Task: estimate the r2SCAN+rVV10 result for C6H13N15O5 in No. 2.
Answer: mean Bader charge (C) 1.38 e, mean Bader charge (H) 0.48 e, mean Bader charge (O) -0.70 e and mean Bader charge (N) -0.74 e